Sc$_{5}$Hf$_{5}$Ge$_{6}$ in Amm2
functional: DFT (r2SCAN)
remark: 38% if the elements aren't told apart
dominant facet family's share of the equilibrium crystal shape (ECS) area: 26 %

Y5InSe4 in I4/m
functional: r2SCAN+rVV10
remark: 90% if the elements aren't told apart
dominant facet family's share of the equilibrium crystal shape (ECS) area: 57 %

Ca$_{2}$Mg$_{3}$Al in R$\bar{3}$m
functional: r2SCAN+rVV10
remark: 67% if the elements aren't told apart
dominant facet family's share of the equilibrium crystal shape (ECS) area: 28 %

Sc$_{5}$C$_{2}$Cl$_{9}$ in P$\bar{1}$
functional: DFT (r2SCAN)
remark: with most of the surface rearranged
dominant facet family's share of the equilibrium crystal shape (ECS) area: 28 %
sphericity Ψ of the equilibrium particle shape: 0.82

Y4HfN5 in I4
functional: DFT (r2SCAN)
remark: 100% if the elements aren't told apart
dominant facet family's share of the equilibrium crystal shape (ECS) area: 66 %

Sc$_{2}$MgHf in P$\bar{6}$m2
functional: DFT (r2SCAN)
dominant facet family's share of the equilibrium crystal shape (ECS) area: 32 %
Wulff shape elongation: 1.1

Mn$_{5}$Co$_{6}$Ga in Cmmm
functional: DFT (r2SCAN)
remark: 26% if the elements aren't told apart
dominant facet family's share of the equilibrium crystal shape (ECS) area: 18 %

Y$_{4}$Sb$_{3}$Se in Cmmm
functional: DFT (PBEsol)
remark: 100% if the elements aren't told apart
dominant facet family's share of the equilibrium crystal shape (ECS) area: 68 %

Fe$_{6}$CoSi in R3m
functional: r2SCAN+rVV10
remark: 34% if the elements aren't told apart
dominant facet family's share of the equilibrium crystal shape (ECS) area: 20 %

GaAl7N8 in Cm
functional: DFT (r2SCAN)
dominant facet family's share of the equilibrium crystal shape (ECS) area: 25 %

V$_{12}$MnGe$_{3}$ in Pmmm
functional: DFT (r2SCAN)
remark: 47% if the elements aren't told apart
dominant facet family's share of the equilibrium crystal shape (ECS) area: 19 %

Y2TiN3 in Immm
functional: DFT (PBEsol)
remark: 94% if the elements aren't told apart
dominant facet family's share of the equilibrium crystal shape (ECS) area: 59 %

Pd$_{2}$Cu in Immm
functional: DFT (r2SCAN)
remark: 61% if the elements aren't told apart
dominant facet family's share of the equilibrium crystal shape (ECS) area: 33 %

Y$_{4}$Cd$_{3}$In in R$\bar{3}$m
functional: r2SCAN+rVV10
remark: 56% if the elements aren't told apart
dominant facet family's share of the equilibrium crystal shape (ECS) area: 28 %

LiLa$_{2}$S$_{3}$ in C2/m
functional: DFT (r2SCAN)
remark: 96% if the elements aren't told apart
dominant facet family's share of the equilibrium crystal shape (ECS) area: 64 %

ScHf5N3 in C2/m
functional: DFT (r2SCAN)
remark: 50% if the elements aren't told apart
dominant facet family's share of the equilibrium crystal shape (ECS) area: 22.6 %

MnFe$_{2}$Sn$_{3}$ in Cmmm
functional: DFT (r2SCAN)
remark: 47% if the elements aren't told apart
dominant facet family's share of the equilibrium crystal shape (ECS) area: 31 %

YZr$_{3}$N$_{4}$ in Cmmm
functional: DFT (r2SCAN)
remark: 100% if the elements aren't told apart
dominant facet family's share of the equilibrium crystal shape (ECS) area: 66 %

Mn6GaSnC2 in P4/mmm
functional: DFT (r2SCAN)
remark: 69% if the elements aren't told apart
dominant facet family's share of the equilibrium crystal shape (ECS) area: 45 %

Ag$_{8}$Au$_{3}$ in C2/m
functional: r2SCAN+rVV10
remark: 56% if the elements aren't told apart
dominant facet family's share of the equilibrium crystal shape (ECS) area: 30 %

Ta2Nb3Mo2 in I4/mmm
functional: DFT (r2SCAN)
remark: 59% if the elements aren't told apart
dominant facet family's share of the equilibrium crystal shape (ECS) area: 39 %

CaLa$_{5}$Se$_{8}$ in I$\bar{4}$
functional: r2SCAN+rVV10
remark: 62% if the elements aren't told apart
dominant facet family's share of the equilibrium crystal shape (ECS) area: 31 %

Sc$_{4}$TaN$_{5}$ in Immm
functional: DFT (r2SCAN)
remark: 100% if the elements aren't told apart
dominant facet family's share of the equilibrium crystal shape (ECS) area: 66 %

ZrRu$_{3}$O$_{8}$ in Immm
functional: DFT (r2SCAN)
remark: 60% if the elements aren't told apart
dominant facet family's share of the equilibrium crystal shape (ECS) area: 39 %

HfTi5C3 in C2/m
functional: DFT (r2SCAN)
remark: 81% if the elements aren't told apart
dominant facet family's share of the equilibrium crystal shape (ECS) area: 54 %

Ta3Nb5 in P4/mmm
functional: DFT (PBEsol)
remark: 61% if the elements aren't told apart
dominant facet family's share of the equilibrium crystal shape (ECS) area: 40 %

Fe2Co3Al in Cmmm
functional: DFT (r2SCAN)
remark: 68% if the elements aren't told apart
dominant facet family's share of the equilibrium crystal shape (ECS) area: 36 %

PbSnSe$_{2}$ in R$\bar{3}$m
functional: r2SCAN+rVV10
remark: 66% if the elements aren't told apart
dominant facet family's share of the equilibrium crystal shape (ECS) area: 34 %

Ga$_{2}$BiSb in I$\bar{4}$2d
functional: r2SCAN+rVV10
remark: 55% if the elements aren't told apart
dominant facet family's share of the equilibrium crystal shape (ECS) area: 41 %

Sc$_{3}$As$_{2}$Se in Immm
functional: r2SCAN+rVV10
remark: 98% if the elements aren't told apart
dominant facet family's share of the equilibrium crystal shape (ECS) area: 64 %

Fe8Ga in R-3
functional: DFT (r2SCAN)
remark: 33% if the elements aren't told apart
dominant facet family's share of the equilibrium crystal shape (ECS) area: 17 %

Fe$_{5}$Ir$_{3}$ in Cmmm
functional: DFT (r2SCAN)
remark: 52% if the elements aren't told apart
dominant facet family's share of the equilibrium crystal shape (ECS) area: 33 %